compound  theory  R(Te-C_LG) in the reactant, LG = leaving group [Å]  total WMBO to the leaving ligand  relaxed force constant of the bond that breaks [N/m]  net charge on the dissociating ligand in the undissociated reactant from Bader analysis [e]  electronic dissociation energy with fragments kept at their geometries in the reactant [kJ mol⁻¹]
the gas-phase reaction Te(iPr)2 → Te(iPr) + iPr  PBE0-D3(BJ)  2.166  0.94  192  -0.17  263